{"compound": "gaseous InBr", "system": "name: indium monobromide", "method": "G0W0@ωB97X-D3(BJ)//ωB97X-D3(BJ)", "binding energy of occupied level 1 (counted from the highest, with levels of like energy grouped) [eV]": 9.2}
{"compound": "host O atom near the interface of SiO2 on Si(110)", "system": "1.0 Å into the amorphous SiO2 from interface 2, total charge +1, reaction: H in a bond of the channel → H on the interface's O", "method": "HISS + transition-state theory with a kT/h prefactor", "remark": "one path at one site in one model; may include a change elsewhere in the stack; not checked against measurements", "log10 of the zero-point-corrected forward rate per second (at 125 °C)": -8.4, "log10 of the zero-point-corrected forward rate per second (at 400 °C)": 0.5, "log10 of the zero-point-corrected reverse rate per second (at 125 °C)": -9.0, "log10 of the zero-point-corrected reverse rate per second (at 400 °C)": 0.2}